We ran DFT (r2SCAN) on Zn4OSe3 (P-43m) (temperature: 300, carriers: holes, doping: 19) and found that its mobility of holes at 300 K by AMSET along the second-best axis is 24 cm²/(V s), its share of polar phonons in the pure crystal's scattering of holes at 300 K is 89 %, its rate at which polar phonons scatter holes in the pure crystal at 300 K is 76.3 per ps, its mobility with 10¹⁹ holes per cm³ at 300 K by AMSET is 21 cm²/(V s), its conductivity with 10¹⁹ holes per cm³ at 300 K by AMSET is 34 S/cm and its peak power factor with holes at 300 K by AMSET along the best axis is 28.2 μW/(cm K²).